First-principles data

S-substituted monoclinic HfO2(-111) (6.9 S/nm² on O sites, starting from the bare surface), recoil ejection of HfS from the surface, kick along the outward normal to the group HfS as a whole with ligands that it shared with its neighbours, which has 4 Hf-S and 1 S-Hf bonds to the surface and whose Hf lies 1.21 Å below the highest atom, 1.31 nm² cell at 0 K, one trajectory after a recoil of 16.34 eV, the departing fragment being the kicked atoms with any ligands that hung on them, less any that have broken away; r2SCAN molecular dynamics; μ of the departing fragment within its integration spheres at 120.43 fs: 0.00 μB; μ of the departing fragment within its integration spheres at 147.43 fs: 0.06 μB; μ of the departing fragment within its integration spheres at 183.43 fs: 0.01 μB; μ of the departing fragment within its integration spheres at 234.12 fs: 0.24 μB; μ of the departing fragment within its integration spheres at 297.11 fs: 0.17 μB; μ of the departing fragment within its integration spheres at 360.11 fs: 0.30 μB